formula, symmetry, theory, enthalpy of formation [eV/atom]
LuMgAu2Sn2, P-4m2, r2SCAN, -0.65